[PET-OMat-S (machine-learned potential)] RuPt₂NiSi₂ in R-3m, No. 166: cell volume per atom = 15.3 A^3/atom
[SevenNet-0 (machine-learned potential)] Cu₅HgSbO₆ in P-31c, No. 163: formation enthalpy = -0.64 eV atom⁻¹
[Stillinger-Weber (force field)] Zn₅Se₂Te₃ in R3m, No. 160: elastic constant C44 = 26.49 GPa, Hill-averaged Poisson ratio = 0.319, longitudinal wave velocity of the polycrystalline aggregate = 4.542 km s⁻¹, transverse sound velocity v_t of the polycrystalline aggregate = 2.341 km s⁻¹, elastic-constant Debye temperature T_D = 263.0 K
[SevenNet-0 (machine-learned potential)] RuCoAl₂ in P4/mmm, No. 123: bulk modulus K = 194 GPa
[LDA] PdAg₃ in I4/mmm, No. 139, +1.5% [001] uniaxial strain: cell volume per atom = 15.5 A^3/atom
[SevenNet-0 (machine-learned potential)] LaYAl₂O₆ in I-42m, No. 121, +3% (001) biaxial strain: cell volume per atom = 11.2 A^3/atom
[r2SCAN] Li₃Pb in Fm-3m, No. 225: bulk modulus K = 27 GPa
[PBEsol] Ir₃Co₅ in Fmm2, No. 42, -2.4% (100) biaxial strain: average DOS within approximately ±0.2 eV of the Fermi level = 1.137 states/eV per atom, spin polarization near the Fermi level = -4.09 %, largest on-site spin moment = 1.477 Bohr magnetons, avg. in-plane stress (+ = tension) = -13.56 GPa